Computed values

r2SCAN+rVV10 on rev-vdW-DF2 geometries run on Al2O3(1-102) (α phase, clean surface), ordered monolayer of the thiol C8H18S (R-SH → RS* + H*, R = octyl, H* on a surface anion) (remark: not checked against measurements; a small difference, which magnifies errors) finished: ΔE per added molecule (2.74 → 4.11 molecules/nm², ΔE < 0 favorable) = -2.5 eV
r2SCAN+rVV10 on rev-vdW-DF2 geometries run on 4H-SiC(0001) slab whose top Si atoms each carry one OH, ordered monolayer of the aminosilane C10H17NSi (O-H* + R-SiMe2(NMe2) → O-SiMe2R* + HNMe2, R = phenyl) (remark: not checked against measurements; on the hexagonally stacked one of this polytype's two terraces; a small difference, which magnifies errors) finished: ΔE per added molecule (2.44 → 3.05 molecules/nm², ΔE < 0 favorable) = -0.2 eV
optB88-vdW on rev-vdW-DF2 geometries run on hydroxylated rutile SnO2(110), with 4.7 terminal OH and 4.7 bridging OH per nm², ordered monolayer of the silanetriol C10H7F17O3Si (O-H* + R-Si(OH)3 → O-Si(OH)2R* + H2O, R = 1H,1H,2H,2H-perfluorodecyl) (remark: not checked against measurements; sensitive to the slab's thickness; the silanes aren't cross-linked; a small difference, which magnifies errors) finished: ΔE per added molecule (2.33 → 3.11 molecules/nm², ΔE < 0 favorable) = -2.0 eV
rev-vdW-DF2 run on clean Ir(111), ordered monolayer of the thiol C2H6S (R-SH → RS* + ½ H2, R = ethyl) (remark: not checked against measurements; a thicker slab probably binds a little more strongly; a small difference, which magnifies errors) finished: ΔE per added molecule (3.93 → 4.49 molecules/nm², ΔE < 0 favorable) = -1.5 eV, ΔE per added molecule (4.49 → 5.24 molecules/nm², ΔE < 0 favorable) = -1.3 eV
optB88-vdW on rev-vdW-DF2 geometries run on pristine AlN(10-10), ordered monolayer of the phosphonic acid C7H9O3P (R-PO(OH)2 → RPO3H* + H*, R = benzyl, H* on a surface anion) (remark: not checked against measurements; a small difference, which magnifies errors; at one density or more, protons moved, so the layer isn't quite the equation's product; at one density or more, the molecules pull a cation off the surface, and may etch it) finished: ΔE per added molecule (3.24 → 4.32 molecules/nm², ΔE < 0 favorable) = -3.5 eV
rev-vdW-DF2 run on pristine RuO2(110), ordered monolayer of the alcohol C8H18O (R-OH → RO* + H*, R = octyl, H* on a surface anion) (remark: not checked against measurements; r2SCAN+rVV10's magnetism here may be an artefact; a small difference, which magnifies errors; at one density or more, protons moved, so the layer isn't quite the equation's product; at one density or more, without spin, though the layer may be magnetic) finished: ΔE per added molecule (3.40 → 5.10 molecules/nm², ΔE < 0 favorable) = -1.5 eV
optB88-vdW on rev-vdW-DF2 geometries run on bare GeO2(110) in the rutile structure, ordered monolayer of the carboxylic acid C11H5F17O2 (R-COOH → RCOO* + H*, R = 1H,1H,2H,2H-perfluorodecyl, H* on a surface anion) (remark: not checked against measurements; sensitive to the slab's thickness; a small difference, which magnifies errors) finished: ΔE per added molecule (2.24 → 2.80 molecules/nm², ΔE < 0 favorable) = -3.8 eV, ΔE per added molecule (2.80 → 3.74 molecules/nm², ΔE < 0 favorable) = -1.6 eV
optB88-vdW on rev-vdW-DF2 geometries run on clean Co(0001), ordered monolayer of the carboxylic acid C13H10O2 (R-COOH → RCOO* + ½ H2, R = biphenyl-4-yl) (remark: not checked against measurements; a small difference, which magnifies errors) finished: ΔE per added molecule (3.17 → 3.81 molecules/nm², ΔE < 0 favorable) = -2.7 eV, ΔE per added molecule (3.81 → 4.76 molecules/nm², ΔE < 0 favorable) = -2.4 eV
rev-vdW-DF2 run on bare TiO2(110) in the rutile structure, ordered monolayer of the phosphonic acid C4H11O3P (R-PO(OH)2 → RPO3H* + H*, R = butyl, H* on a surface anion) (remark: not checked against measurements; sensitive to the slab's thickness; a small difference, which magnifies errors; at one density or more, not every molecule is bonded to the surface; at one density or more, protons moved, so the layer isn't quite the equation's product) finished: ΔE per added molecule (3.49 → 5.23 molecules/nm², ΔE < 0 favorable) = -1.2 eV
optB88-vdW on rev-vdW-DF2 geometries run on clean Mo(110), ordered monolayer of the alcohol C8H18O (R-OH → RO* + ½ H2, R = octyl) (remark: not checked against measurements; a small difference, which magnifies errors) finished: ΔE per added molecule (3.58 → 4.09 molecules/nm², ΔE < 0 favorable) = -2.3 eV, ΔE per added molecule (4.09 → 4.77 molecules/nm², ΔE < 0 favorable) = -2.3 eV
rev-vdW-DF2 run on pristine RuAl(110), ordered monolayer of the thiol C11H22S (R-SH → RS* + ½ H2, R = undec-10-enyl) (remark: not checked against measurements; r2SCAN+rVV10's magnetism here may be an artefact; a small difference, which magnifies errors) finished: ΔE per added molecule (3.19 → 3.99 molecules/nm², ΔE < 0 favorable) = -3.5 eV, ΔE per added molecule (3.99 → 5.32 molecules/nm², ΔE < 0 favorable) = -2.2 eV
BEEF-vdW on rev-vdW-DF2 geometries run on clean monoclinic ZrO2(-111), ordered monolayer of the carboxylic acid C12H25NO2 (R-COOH → RCOO* + H*, R = 11-aminoundecyl, H* on a surface anion) (remark: not checked against measurements; a small difference, which magnifies errors) finished: ΔE per added molecule (2.25 → 4.51 molecules/nm², ΔE < 0 favorable) = -1.8 eV